formula  space group  functional  result  observed
Ba3CdO9Ta2  P-3m1  r2SCAN  density 7.84 g/cm³; energy above competing phases -50 meV/atom; cohesive energy 6.28 eV/atom  -
CrF4Sr  I4/mcm  r²SCAN+U  density 4.07 g/cm³; energy above competing phases -6 meV/atom  CrF4Sr (I-4c2): density 4.07 g/cm³ (X-ray density, X-ray diffraction)
Li4Ta3NbO12  R3  r2SCAN  density 6.75 g/cm³; energy above competing phases 1 meV/atom; cohesive energy 6.44 eV/atom  -
ScTe  Fm-3m  r2SCAN  density 5.62 g/cm³; energy above competing phases 78 meV/atom; cohesive energy 4.41 eV/atom; states at Fermi level 0.75 per eV per atom  ScTe (hexagonal, P63/mmc): density 5.65 g/cm³ (298 K)
Ga4GeSb2Te  I-42m  r²SCAN+rVV10  density 5.48 g/cm³; energy above competing phases 5 meV/atom; cohesive energy 3.23 eV/atom  -
K3SbTe3  P213  r2SCAN  density 3.61 g/cm³; energy above competing phases -72 meV/atom; cohesive energy 2.65 eV/atom  -
Mg3ZnS4  P-43m  r²SCAN+rVV10  density 2.55 g/cm³; energy above competing phases 56 meV/atom; cohesive energy 3.89 eV/atom  -
Ba3Ru2O9  R-3m  r2SCAN  density 6.53 g/cm³; energy above competing phases 16 meV/atom; cohesive energy 5.17 eV/atom; states at Fermi level 0.48 per eV per atom  -
TlNbO4  C2/c  r2SCAN  density 8.04 g/cm³; energy above competing phases 50 meV/atom; cohesive energy 5.30 eV/atom  -
Zn2OSe  I-42d  r2SCAN  density 5.71 g/cm³; energy above competing phases 102 meV/atom; cohesive energy 3.22 eV/atom  -
LiNd4AgO8  Cmmm  r2SCAN  density 6.97 g/cm³; energy above competing phases -12 meV/atom  -
Hf2RbSe6  Immm  r²SCAN+rVV10  density 6.70 g/cm³; energy above competing phases 14 meV/atom; cohesive energy 4.69 eV/atom; states at Fermi level 0.07 per eV per atom  -